DFT results

| compound | case | method | remark | binding energy of the Mo 3d5/2 photoemission line (zero at the Fermi level, calibrated using one measured line) [eV] | Mo 3d5/2 CLS relative to the substrate component [eV] |
|---|---|---|---|---|---|
| pristine molybdenum (110) substrate | surface Mo atom (bonded to 10 Mo, and to O and C of the adsorbate; level with the adsorbate-free surface's top heavy atom; one of 4 alike) beside intact adsorbed dicobalt hexacarbonyl tert-butylacetylene, coverage 0.65 per nm² | PBEsol ΔSCF on r2SCAN+rVV10 geometries | its lab check passed, but had no case like this; partly dissociated, with a bond stretched by over 18% | 227.82 | -0.07 |